[r²SCAN on r²SCAN+rVV10 geometries] unsupported (110) slab of rutile TiO₂ (space group P42/mnm) containing 4 cation layers, (2×1) surface cell of 38 Å², 4 HF adsorbed per side (remark: not checked against measurements; some molecules are loosely bound and turn easily; sensitive to the arrangement of H): absolute vacuum-level difference between the two surfaces = 0.00 eV
[PBEsol on r²SCAN+rVV10 geometries] freestanding ZrO₂ membrane with (010) faces and 4 cation layers, derived from the polar oIII polymorph (Pca2_1), polar axis: c, adsorbed H₂O: 2 per face, cell area: 27 Å² (remark: not checked against measurements; it may have no barrier to the lower form; sensitive to the arrangement of H; only metastable): absolute vacuum-level difference between the two surfaces = 0.00 eV
[PBEsol on r²SCAN+rVV10 geometries] freestanding HfO₂ membrane with (110) faces and 8 cation layers, derived from the polar oIII polymorph (Pca2_1), polar axis: c, adsorbed H₂O: 4 per face, cell area: 36 Å² (remark: not checked against measurements; some molecules are loosely bound and turn easily; sensitive to the arrangement of H): absolute vacuum-level difference between the two surfaces = 0.01 eV
[PBEsol on r²SCAN+rVV10 geometries] freestanding (110)-oriented cubic fluorite CeO₂ (Fm-3m) film 8 cation layers thick, adsorbate density 4 HF/42 Å² on each face (remark: not checked against measurements; sensitive to the arrangement of H): absolute vacuum-level difference between the two surfaces = 0.01 eV
[LDA on r²SCAN+rVV10 geometries] freestanding corundum-type Al₂O₃ (α phase, R3̄c) nanosheet with (0001) faces and a thickness of 8 cation layers, indexed in a 4.8 × 4.8 × 13.0 Å basis, double-sided NH₃ adsorption, 1 per side per 20 Å² cell (remark: not checked against measurements; sensitive to the arrangement of H): absolute vacuum-level difference between the two surfaces = 0.00 eV
[r²SCAN on r²SCAN+rVV10 geometries] a free-standing (11-20) film of 10 cation layers cut from wurtzite (P63mc) ZnO, with 3 HF taken up on each face per 29 Å² cell (remark: not checked against measurements; sensitive to the arrangement of H): absolute vacuum-level difference between the two surfaces = 0.00 eV
[r²SCAN on r²SCAN+rVV10 geometries] freestanding Hf₀.₅Zr₀.₅O₂ membrane with (1̄11) faces and 5 cation layers, derived from the monoclinic P21/c polymorph, Hf/Zr in alternate layers, double-sided adsorption, 1 HF per side, cell area 44 Å² (remark: not checked against measurements; sensitive to the arrangement of H): absolute vacuum-level difference between the two surfaces = 0.08 eV
[LDA on r²SCAN+rVV10 geometries] freestanding GaN thin film with (101̄0) orientation and 6 cation layers derived from the wurtzite structure (P63mc), (2×1) surface cell of 33 Å², 3 H₂O adsorbed per side (remark: not checked against measurements; some molecules are loosely bound and turn easily; sensitive to the arrangement of H): absolute vacuum-level difference between the two surfaces = 0.00 eV
[r²SCAN on r²SCAN+rVV10 geometries] a free-standing (100) film of 6 cation layers cut from rutile (P42/mnm) SnO2, 2×1 cell, with 2 HCl taken up on each face per 30 Å² cell (remark: not checked against measurements; sensitive to the arrangement of H): absolute vacuum-level difference between the two surfaces = 0.00 eV
[r²SCAN+rVV10] freestanding AlN thin film with (101̄0) orientation and 6 cation layers derived from the wurtzite structure (P63mc), (2×1) surface cell of 31 Å², 2 HF adsorbed per side (remark: not checked against measurements; sensitive to the arrangement of H): absolute vacuum-level difference between the two surfaces = 0.01 eV, Δ(E_vac − E_VBM) relative to the bare film (bulk VBM, mean of the two faces) = 2.22 eV
[PBEsol on r²SCAN+rVV10 geometries] unsupported (101) slab of rutile GeO₂ (space group P42/mnm) containing 6 cation layers, (2×1) surface cell of 46 Å², 1 NH₃ adsorbed per side (remark: not checked against measurements; sensitive to the arrangement of H): absolute vacuum-level difference between the two surfaces = 0.00 eV